Calculated properties

When a (0 1 0) slab of Sr2ZnHfS5 (Cmc2_1) (terminated by a half layer of S over Zn, S, Sr, Sr, S, S and Hf, from the bulk band edges) is calculated with HSE06, the electron affinity χ is 4.94 eV.
When a (1 1 1) slab of TmWO4Cl (P-1) (terminated by Tm over O, from the bulk band edges) is calculated with r2SCAN (remark: 4f levels left out), the electron affinity χ is 3.13 eV.